{"formula": "near-interface Fe_Ga in an a-Al₂O₃/a-InGaZnO₄ stack", "case": "a-InGaZnO₄ side, 0.4 Å from interface 2, site with 5 O nearest neighbors", "xc": "HSE06", "remark": "one site in one model; shallow levels aren't counted", "stable charge with the Fermi level at the VBM of amorphous InGaZnO4 [e]": 1, "stable charge with the Fermi level at the CBM of amorphous InGaZnO4 [e]": 0.00}